Simulation summary

| Formula | Space group | System | Method | Average volume per atom [Å³/atom] |
|---|---|---|---|---|
| NaYAs$_2$O$_7$ | C2, No. 5 | +2% uniaxial strain along [100] | PET-OMAD-S (machine-learned potential) | 14.8 |
| In$_4$BiSb$_2$Se | I-42m, No. 121 | +2% biaxial strain in the (100) plane | DFT-HSE06 | 36.4 |
| In2WO6 | P-31m | - | LAK | 12.1 |
| magnesium lanthanum copper phosphide MgLaCuP$_2$ | P3m1, No. 156 | -0.8% biaxial strain in the (11-20) plane | DFT-r2SCAN | 20.4 |
| LaZnCu4 | F-43m | - | DFT-HSE06 | 16.2 |
| CdN6 | C2 | at 5 GPa | PET-OMAD-S (machine-learned potential) | 11.5 |
| intermetallic BaMgPd$_2$Zn$_2$ | P-3m1, No. 164 | +0.5% biaxial strain in the (11-20) plane | DFT-r2SCAN | 21.6 |
| tantalum tungsten molybdenum phosphide TaW$_2$MoP$_4$ | Amm2, No. 38 | - | OFR2 | 14.7 |
| intermetallic Nb$_5$Ru | P4/mmm, No. 123 | - | DFT-r2SCAN | 17.2 |
| calcium iridium carbide Ca$_3$IrC$_4$ | C2/m, No. 12 | - | DFT-HSE06 | 16.2 |
| CdInGaSe$_2$Te$_2$ | C2, No. 5 | at 4 GPa | DFT-PBEsol | 27.3 |
| CoTeI | Pmmn, No. 59 | at 1 GPa | vdW-DF2 | 28.9 |